Computed values

Within r²SCAN + spin-orbit coupling + Boltzmann transport with a constant relaxation time, Nb7B4C4 [Immm] (structure optimized with r2SCAN, axes chosen so that c > b > a) (remark: the same calculation in r2SCAN missed its lab check on Hall coefficients for a constant mean free path; so anisotropic that a polycrystal's value can lie far from the mean) is found to have a weak-field ordinary Hall coefficient at 295 K with the magnetic field along the a axis of -5.54 ×10⁻¹⁰ m³/C, an ordinary low-field Hall coefficient RH for B ∥ b at 295 K (negative for electrons) of -6.12 ×10⁻¹⁰ m³/C, an ordinary Hall resistivity per unit field ρH/B at 295 K for weak B along c (negative for electron-like conduction) of -4.36 ×10⁻¹⁰ m³/C and a direction-averaged ordinary low-field Hall coefficient RH at 295 K (negative for electrons) of -5.34 ×10⁻¹⁰ m³/C.